{"formula": "O substituting for Se in an isolated 2H-WSe2 monolayer biaxially stretched by 4%", "xc": "dielectric-dependent range-separated hybrid r²SCAN", "charge state with the lowest formation energy at midgap E_F [e]": 0.00, "unique stable charge state [e]": 0.00}
{"formula": "Mo–S divacancy in freestanding monolayer 2H-MoS2", "xc": "dielectric-dependent range-separated hybrid r²SCAN", "charge state with the lowest formation energy at midgap E_F [e]": 0.00, "maximum stable defect charge q_max [e]": 1, "minimum stable defect charge q_min [e]": -2}